DFT (PBEsol) gives Sc2MgCdAl2O8 (Pm) (remark: doubtful) a hole conductivity effective mass (directional harmonic mean) of 1.661 m_0.
DFT (r2SCAN) gives Ga5PAs3Sb (Cm) a hole conductivity effective mass (directional harmonic mean) of 0.123 m_0.
PBE+D3 predicts that Sn2Ge3SiN8 (C2) ((001)-plane biaxial strain: +1.2%) (remark: doubtful) has a hole conductivity effective mass (directional harmonic mean) of 2.184 m_0.
DFT (PBE) predicts that SrLaZnSbO6 (F-43m) (remark: doubtful) has a hole conductivity effective mass (directional harmonic mean) of 0.668 m_0.
GFN1-xTB (tight binding) predicts that SnSi5C6 (Cm) ((001)-plane biaxial strain: -1.2%) has a hole conductivity effective mass (directional harmonic mean) of 1.245 m_0, an E_strain of 4.116 meV per atom and an average in-plane stress (σxx + σyy)/2 (tensile > 0) of -4.781 GPa.
DFT (PBE) gives cubic pyrochlore Y2Ge2O7 a hole conductivity effective mass (directional harmonic mean) of 1.649 m_0.
DFT (LDA) predicts that InGa4BN6 (P3m1) has a hole conductivity effective mass (directional harmonic mean) of 0.578 m_0.
DFT (PBE) gives Pb2TiSnO6 (P4mm) (-2.4% uniaxial strain along [001]) a hole conductivity effective mass (directional harmonic mean) of 0.557 m_0.